At the vdW-DF-cx level, C9H8INO2S in No. 2 (at 3 GPa) shows a calculated band gap of 2.44 eV.